Task: estimate the r2SCAN meta-GGA result for Lu1 O4 Y1 in No. 8 (remark: signs depend on the cell's orientation).
Answer: piezoelectric matrix element e11 (stress-charge form) -0.17 C/m2, piezoelectric matrix element e12 (stress-charge form) 0.10 C/m2, piezoelectric matrix element e13 (stress-charge form) -0.02 C/m2, piezoelectric matrix element e15 (stress-charge form) -0.07 C/m2, piezoelectric matrix element e24 (stress-charge form) 0.04 C/m2 and piezoelectric matrix element e26 (stress-charge form) 0.06 C/m2

Q: What does r2SCAN+rVV10 and r2SCAN give for Ga1 La5 Se8 in No. 82 (remark: signs depend on the cell's orientation)?
A: The piezoelectric matrix element e14 (stress-charge form) is -0.43 C/m2, the piezoelectric matrix element e15 (stress-charge form) is -0.66 C/m2, the piezoelectric matrix element e31 (stress-charge form) is -0.10 C/m2 and the piezoelectric matrix element e36 (stress-charge form) is -0.37 C/m2.

Task: estimate the r2SCAN and HSE06 result for Cu2 Mg1 O8 P2 in No. 1 (remark: signs depend on the cell's orientation).
Answer: piezoelectric matrix element e31 (stress-charge form) -0.12 C/m2, piezoelectric matrix element e32 (stress-charge form) -0.15 C/m2, piezoelectric matrix element e33 (stress-charge form) 0.03 C/m2, piezoelectric matrix element e34 (stress-charge form) 0.05 C/m2, piezoelectric matrix element e35 (stress-charge form) 0.09 C/m2 and piezoelectric matrix element e36 (stress-charge form) 0.01 C/m2

Task: estimate the r2SCAN meta-GGA result for Ca2AlTiSi2O9F in P1 (remark: signs depend on the cell's orientation).
Answer: piezoelectric matrix element e21 (stress-charge form) 0.00 C/m2, piezoelectric matrix element e22 (stress-charge form) -0.06 C/m2, piezoelectric matrix element e23 (stress-charge form) -0.02 C/m2, piezoelectric matrix element e24 (stress-charge form) -0.07 C/m2, piezoelectric matrix element e25 (stress-charge form) -0.02 C/m2 and piezoelectric matrix element e26 (stress-charge form) 0.06 C/m2

Q: What does r2SCAN meta-GGA give for Fe1 Pd1 Sb2 Zr2 in No. 122 (remark: signs depend on the cell's orientation)?
A: The piezoelectric matrix element e14 (stress-charge form) is 0.47 C/m2 and the piezoelectric matrix element e36 (stress-charge form) is 0.82 C/m2.

Q: What does r2SCAN+rVV10 and r2SCAN give for Al5 Au1 Te8 in No. 111 (remark: signs depend on the cell's orientation)?
A: The piezoelectric matrix element e14 (stress-charge form) is -0.07 C/m2 and the piezoelectric matrix element e36 (stress-charge form) is -0.14 C/m2.

Task: estimate the r2SCAN meta-GGA result for B2 Ba1 O5 Zn1 in No. 5 (remark: signs depend on the cell's orientation).
Answer: piezoelectric matrix element e34 (stress-charge form) 0.12 C/m2 and piezoelectric matrix element e36 (stress-charge form) -0.18 C/m2

Q: What does r2SCAN+rVV10 and r2SCAN give for Ga2 Ge1 Na2 Se6 in No. 43 (remark: signs depend on the cell's orientation)?
A: The piezoelectric matrix element e15 (stress-charge form) is 0.13 C/m2, the piezoelectric matrix element e24 (stress-charge form) is -0.55 C/m2, the piezoelectric matrix element e31 (stress-charge form) is 0.03 C/m2, the piezoelectric matrix element e32 (stress-charge form) is -0.15 C/m2 and the piezoelectric matrix element e33 (stress-charge form) is 0.14 C/m2.

Q: What does r2SCAN+rVV10 and r2SCAN give for AgAlSnTe4 in I-4 (remark: signs depend on the cell's orientation)?
A: The piezoelectric matrix element e14 (stress-charge form) is 0.09 C/m2, the piezoelectric matrix element e15 (stress-charge form) is 0.06 C/m2, the piezoelectric matrix element e31 (stress-charge form) is 0.11 C/m2 and the piezoelectric matrix element e36 (stress-charge form) is 0.19 C/m2.

Task: estimate the r2SCAN+rVV10 and r2SCAN result for C3H5CdNO2S in No. 19 (remark: signs depend on the cell's orientation).
Answer: piezoelectric matrix element e14 (stress-charge form) 0.09 C/m2, piezoelectric matrix element e25 (stress-charge form) -0.02 C/m2 and piezoelectric matrix element e36 (stress-charge form) 0.06 C/m2

Q: What does r2SCAN+rVV10 and r2SCAN give for AgInGeSe4 in I-4 (remark: signs depend on the cell's orientation)?
A: The piezoelectric matrix element e14 (stress-charge form) is 0.18 C/m2, the piezoelectric matrix element e15 (stress-charge form) is 0.02 C/m2, the piezoelectric matrix element e31 (stress-charge form) is -0.01 C/m2 and the piezoelectric matrix element e36 (stress-charge form) is 0.11 C/m2.

Q: What does r2SCAN+rVV10 and r2SCAN give for MoO2Br2 in Cc (remark: signs depend on the cell's orientation)?
A: The piezoelectric matrix element e31 (stress-charge form) is -0.08 C/m2, the piezoelectric matrix element e32 (stress-charge form) is 0.29 C/m2, the piezoelectric matrix element e33 (stress-charge form) is -1.83 C/m2 and the piezoelectric matrix element e35 (stress-charge form) is 0.48 C/m2.

Q: What does r2SCAN meta-GGA give for TaRuAs in F-43m (remark: signs depend on the cell's orientation)?
A: The piezoelectric matrix element e14 (stress-charge form) is -0.40 C/m2.

Task: estimate the r2SCAN meta-GGA result for Ge1 Pd1 S1 in No. 29 (remark: signs depend on the cell's orientation).
Answer: piezoelectric matrix element e15 (stress-charge form) 0.27 C/m2, piezoelectric matrix element e24 (stress-charge form) 0.16 C/m2, piezoelectric matrix element e31 (stress-charge form) 0.58 C/m2, piezoelectric matrix element e32 (stress-charge form) -0.07 C/m2 and piezoelectric matrix element e33 (stress-charge form) -0.18 C/m2

Task: estimate the r2SCAN meta-GGA result for As1 O4 Tl1 Zn1 in No. 4 (remark: signs depend on the cell's orientation).
Answer: piezoelectric matrix element e34 (stress-charge form) -0.10 C/m2 and piezoelectric matrix element e36 (stress-charge form) -0.01 C/m2

Q: What does r2SCAN meta-GGA give for indium monosulfide in No. 160 (remark: signs depend on the cell's orientation)?
A: The piezoelectric matrix element e15 (stress-charge form) is 0.83 C/m2, the piezoelectric matrix element e22 (stress-charge form) is 0.38 C/m2, the piezoelectric matrix element e31 (stress-charge form) is 1.09 C/m2 and the piezoelectric matrix element e33 (stress-charge form) is 3.83 C/m2.